Calculated properties

* FeGa5 (I4/mcm, tetragonal): PBEsol average DOS within approximately ±0.4 eV of the Fermi level 0.590 states/eV per atom, DOS spin polarization near E_F -25.25 %, maximum atom-resolved spin moment 0.691 μB
* Fe3C (triiron carbide) (R-3c, rhombohedral), carbon-site nitrogen (N_C), 1 in 8: PBEsol average DOS within approximately ±0.4 eV of the Fermi level 0.921 states/eV per atom, DOS spin polarization near E_F -33.10 %, total spin magnetic moment of the cell 41.62 μB, maximum atom-resolved spin moment 1.785 μB
* Ti6ZnBi (Pm-3, cubic), neutral bismuth-on-zinc antisite defect (Bi_Zn), 32-atom cell: r²SCAN+SOC average DOS within approximately ±0.4 eV of the Fermi level 1.333 states/eV per atom
* Fe2Co (P-6m2, hexagonal): PBEsol average DOS within approximately ±0.4 eV of the Fermi level 1.589 states/eV per atom
* Ti6CuAl5 (Cmmm), Hf substituting for Ti (next to 6 Al, 2 Cu and 4 Ti), 1 in 18: PBEsol average DOS within approximately ±0.4 eV of the Fermi level 0.902 states/eV per atom
* Nb2BGe (P63/mmc, hexagonal): r2SCAN average DOS within approximately ±0.4 eV of the Fermi level 0.446 states/eV per atom
* V2NbMoS8 (Imm2, orthorhombic): v2-sregTM average DOS within approximately ±0.4 eV of the Fermi level 0.420 states/eV per atom, DOS spin polarization near E_F -18.30 %, maximum atom-resolved spin moment 0.947 μB
* La4Pt3Ni (Pmm2, orthorhombic), neutral nickel self-interstitial (Ni_i), 32-atom cell: r²SCAN+rVV10 average DOS within approximately ±0.4 eV of the Fermi level 0.698 states/eV per atom
* PdAu3Cu3Sn5 (Cm): HSE06 average DOS within approximately ±0.4 eV of the Fermi level 0.311 states/eV per atom
* MoVS4, sheet: r²SCAN+SOC average DOS within approximately ±0.4 eV of the Fermi level 0.488 states/eV per atom
* L12 Au3Cu, copper-site germanium (Ge_Cu), 1 in 8: SCAN+rVV10 average DOS within approximately ±0.4 eV of the Fermi level 0.317 states/eV per atom
* Sc2FeRu3C2P2 (Cm): r2SCAN average DOS within approximately ±0.4 eV of the Fermi level 0.418 states/eV per atom, ΔH_mix relative to ScFe2CP (Cmcm) and ScRu2CP (Cmcm) 12.66 meV atom⁻¹
* NiCuAl2 (Cm, monoclinic), neutral nickel-on-aluminum antisite defect (Ni_Al) (next to 9 Al and 3 Ni), 36-atom cell: PBEsol average DOS within approximately ±0.4 eV of the Fermi level 0.560 states/eV per atom
* Be3Nb (R-3m, rhombohedral), niobium-site tungsten (W_Nb) (16-fold site), 1 in 12: r2SCAN (remark: doubtful: the average over energy may be far from the value at the Fermi level itself, and can even change the other way) average DOS within approximately ±0.4 eV of the Fermi level 0.275 states/eV per atom
* YRuIn3 (Pm-3m, cubic), ruthenium-site platinum (Pt_Ru), 1 in 6: LDA average DOS within approximately ±0.4 eV of the Fermi level 0.457 states/eV per atom
* T2-Ta5B2Si: HISS average DOS within approximately ±0.4 eV of the Fermi level 0.232 states/eV per atom
* α′-Ag3In (Pm-3m), Ni substituting for Ag, 16.7% Ni: HSE06 average DOS within approximately ±0.4 eV of the Fermi level 0.291 states/eV per atom
* MoCoNiSi3 (Pm, monoclinic): PBEsol average DOS within approximately ±0.4 eV of the Fermi level 0.506 states/eV per atom, ΔH_mix relative to MoNi2Si3 (R3m) and MoCo2Si3 (R3m) 23.54 meV atom⁻¹
* CaAg2Sn (Pmmn, orthorhombic), calcium-site hafnium (Hf_Ca), 1 in 8: r2SCAN average DOS within approximately ±0.4 eV of the Fermi level 0.277 states/eV per atom
* Ta2NbMoTe8 (Imm2, orthorhombic): SOGGA11 average DOS within approximately ±0.4 eV of the Fermi level 0.640 states/eV per atom
* PdIn (Pm-3m, cubic), palladium-site iron (Fe_Pd), 6.25% Fe: mTASK average DOS within approximately ±0.4 eV of the Fermi level 0.308 states/eV per atom, DOS spin polarization near E_F -4.66 %, maximum atom-resolved spin moment 3.000 μB
* Mg4Rh2AuCu (R-3m), neutral Rh-on-Cu antisite, 32-atom cell: HSE06 average DOS within approximately ±0.4 eV of the Fermi level 0.257 states/eV per atom
* Pt7In (Fm-3m, cubic): HSE12 average DOS within approximately ±0.4 eV of the Fermi level 0.717 states/eV per atom
* Ca8Sb5Te (I-4, tetragonal), antimony-site arsenic (As_Sb) (site 1 of 2), 1 in 10: r2SCAN average DOS within approximately ±0.4 eV of the Fermi level 0.461 states/eV per atom